With vdW-DF2, we obtain for Y2CaTe3(11-20) surface (No. 164) (4.4 Å thin film) a work function of 3.4 eV.
With HSE, we obtain for the (010) surface of AuCu4 (Immm) (3.5 Å film) a work function of 4.4 eV.
Calculations on Ga2AgRh2(100) surface (No. 127) (7.1 Å thin film) with optPBE-vdW yield a work function of 4.7 eV.
Calculations on InSrBa(110) surface (No. 216) (5.8 Å thin film) with r2SCAN+SOC yield a work function of 2.5 eV.